Calculated properties

Calculations on Ba2RuSnO6 (space group Fm-3m) with r2SCAN meta-GGA yield a computed band gap of 0.00 eV.
Calculations on a nanosheet of nickel(II) telluride (space group R3̄m, rhombohedral) (1 monolayer) with LDA (VWN) yield a computed band gap of 0.00 eV.
With SCAN, we obtain for Zr₂TaNb₂N₅ (space group Imm2, orthorhombic) a computed band gap of 0.00 eV.
With GGA-PBE, we obtain for the (110) surface of zinc-blende GaP (space group F-43m) (17.5 Å film) a computed band gap of 1.14 eV. When bulk GaP (zinc blende, F-43m) is measured, the band gap is 2.26 eV (indirect).